Simulation summary

Compound & Symmetry & Functional & Remark & Mixing energy relative to LaFeSi$_{2}$ and LaFeGe$_{2}$ in the P21/m structure [meV per atom] \\
\hline
Fe$_{2}$Ge$_{3}$La$_{2}$Si & Pm, no. 6 & HSE & doubtful: it includes the strain energy of another functional's geometry & -31.91 \\